VWSSe3 (P3m1) by PBE+D3(BJ) -> V/N 18.9 Å^3/atom
Al3PAs2 (Imm2) by r2SCAN+rVV10 -> polycrystalline longitudinal sound velocity 6.613 km s⁻¹, transverse sound velocity v_t of the polycrystalline aggregate 3.762 km s⁻¹, θ_D from elastic constants 444.8 K